formula & space group & system & functional & remark & result \\
\hline
MgZn3O4 & Cm & +1.5% biaxial strain in the (001) plane & PBE & - & lattice constant a 12.14 Å; lattice constant b 3.342 Å; lattice constant c 5.628 Å; density 4.738 g/cm³; mean distance to the nearest neighbour 2.002 Å; shortest distance from O to its first shell of neighbours 1.993 Å \\
rhombohedral GeInSbSe$_4$ & R3m & - & revPBE+D3(BJ) & doubtful: it includes the strain energy of another functional's geometry & energy of formation -0.2 eV per atom \\